Simulation summary

With PET-OMat-S (machine-learned potential), we obtain for SnNbTi2 (space group No. 63) an arithmetic mean of the Voigt and Reuss shear moduli of 55.40 GPa, a Hill-averaged Young's modulus of 144.5 GPa, a Hill-averaged Poisson ratio of 0.304, a vL (polycrystal) of 5.295 km s⁻¹, a polycrystalline shear wave velocity of 2.809 km s⁻¹ and a Debye temperature from elastic constants of 355.5 K.

Calculations on Ir5V (space group No. 65) with HISS yield a calculated band gap of 0.00 eV.

With r2SCAN+rVV10, we obtain for a neutral cobalt monovacancy (V(Co)) in Al5Co (space group No. 140) (24-atom cell, Al-rich) a defect formation enthalpy ΔHf of 1.42 eV.

With r2SCAN meta-GGA, we obtain for a freestanding sheet of silver chromium thiophosphate (space group No. 13) (2 layers) (remark: not the ground state) a valence band maximum below the vacuum level of 6.21 eV.

Calculations on the (100) face of ZrCuNaTe3 (space group No. 62) (7.4 Å film) with HISS yield a calculated band gap of 0.73 eV.

With r2SCAN meta-GGA, we obtain for a neutral oxygen interstitial (O(i)) in ZnNi6Mn (space group No. 187) (24-atom cell, from the pure elements) (remark: doubtful) a defect formation enthalpy ΔHf of -0.14 eV.

With HSE06 hybrid DFT, we obtain for I substituting for Se (site 2 of 2) in Pb6SSe2Te3 (space group P3m1) (1 in 8) a calculated widest DOS gap near the Fermi level EF of 0.835 eV and a calculated occupied-unoccupied gap of 0.000 eV.

Calculations on the (100) surface of CrB-type NbB (space group Cmcm) (8.2 Å film) with r2SCAN meta-GGA yield a work function Φ of 4.00 eV. Experiment gives NbB (Cmcm) a work function of 3.61 eV (298 K).

Calculations on TiBr2I (space group No. 38) with r2SCAN meta-GGA yield a calculated widest DOS gap near the Fermi level EF of 0.465 eV and a calculated occupied-unoccupied gap of 0.465 eV.

Calculations on Ni4HfP2 (space group No. 136) with PBEsol+DMFT yield a long-time d-shell moment in the paramagnet (maximum over sites) of 0.074 μB and a maximum instantaneous local moment of a d shell of 0.993 μB.

Calculations on Mg2HgSnS3Te (space group No. 44) with r2SCAN meta-GGA (remark: doubtful: the cell and its end members may not have kept one structure) yield a mixing energy relative to Hg2Mg2S3Te and Sn2Mg2S3Te in the P4mm structure of 5.983 meV atom⁻¹.

Calculations on the (110) face of SnCuScSe2Te (space group No. 63) (11.3 Å film) with r2SCAN meta-GGA yield a calculated band gap of 0.92 eV.

With DFT (PBEsol), we obtain for AuPd2Y3Mg3 (space group No. 189) a bulk modulus B of 78 GPa.

With WC, we obtain for a bromine-for-chlorine substitution (Br(Cl)) (site 2 of 3) in β-Y2NCl3 (space group No. 12) (1 in 18) (remark: doubtful: it includes the strain energy of another functional's geometry) a ΔE_sub of 0.51 eV.

Calculations on the (100) face of GaInNa2Se4 (space group No. 82) (16.8 Å film) with HSE06 hybrid DFT yield a valence band maximum below the vacuum level of 6.11 eV.

Calculations on the (010) surface of Cd3Se2Te (space group Imm2) (6.6 Å film) with r2SCAN meta-GGA yield an electron affinity χ of 3.89 eV.

With DFT (PBEsol), we obtain for Bi substituting for Te in SrAgTeF (space group P4/nmm) (1 in 8) (remark: doubtful) a M_tot per cell of 0.333 μB and a maximum spin magnetic moment on a single atom of 0.076 μB.

Calculations on a neutral carbon interstitial (C(i)) in CeC3O6H3 (space group No. 160) (26-atom cell) with r2SCAN meta-GGA yield a DOS near EF (about ±0.4 eV) of 0.147 states/eV per atom, a spin polarization around the Fermi energy of 98.55 %, a M_tot per cell of 2 μB and a maximum spin magnetic moment on a single atom of 0.582 μB.

Calculations on the (10-10) face of Fe2Mg (space group No. 194) (8.3 Å film) with HSE06 hybrid DFT yield a work function Φ of 3.78 eV.

Calculations on Rb2RhF6 (space group P-3m1) with AM05 yield a calculated widest DOS gap near the Fermi level EF of 2.139 eV and a calculated occupied-unoccupied gap of 0.000 eV.

Calculations on MoNbF6 (space group No. 123) with r2SCAN meta-GGA yield a maximum spin magnetic moment on a single atom of 2.452 μB.

Calculations on a gallium-for-silicon substitution (Ga(Si)) (next to 3 C) in Ge2SiC (space group No. 6) (1 in 6) with r2SCAN meta-GGA yield a ΔE_sub of -0.19 eV.

With r2SCAN+rVV10, we obtain for Ge substituting for In (site 1 of 2) in Y3Sc3In2N8 (space group Pm) (1 in 4) (remark: doubtful: the moment doesn't fit the electron count, so bands are partly filled on this k-mesh) a M_tot per cell of 0.875 μB and a maximum spin magnetic moment on a single atom of 0.176 μB.

Calculations on InAuHf (space group No. 139) with r2SCAN meta-GGA yield a DOS near EF (about ±0.2 eV) of 0.252 states/eV per atom.